Calculated properties

bare TiN(100), reaction MoOCl4 → MoOCl3* + Cl* at a full inhibitor layer of butylphosphonic acid (bound by BuPO3H2 → PC4H10O3* + ½ H2; 5.6 per nm²), 1.78 nm² cell, gas at 10 Pa by transition-state theory on r²SCAN+rVV10 (remark: not checked against measurements; a surface atom is drawn up, over an unknown barrier; each molecule is taken to wait as the bound ion; from a constrained structure, not a true saddle; its electronic state is in doubt; with estimated vibrations) → decadic logarithm of the reaction probability per incident molecule at 400 °C -40.8
bare W(110), reaction [CH3O3S]* + MoCl5 → Cl* + [CH3O3S]MoCl4* at a full inhibitor layer of methanesulfonic acid (bound by MeSO3H → CH3SO3* + ½ H2; 6.1 per nm²), 1.48 nm² cell, gas at 10 Pa by transition-state theory on r²SCAN+rVV10 (remark: not checked against measurements; each molecule is taken to wait as the bound ion; from a constrained structure, not a true saddle; with estimated vibrations) → decadic logarithm of the reaction probability per incident molecule at 400 °C -24.4